Computed values

MACE-MPA-0 (machine-learned potential) gives rhombohedral Na2Mn3TaO8 in R-3m (remark: not the ground state) a V/N of 12.7 Å³/atom.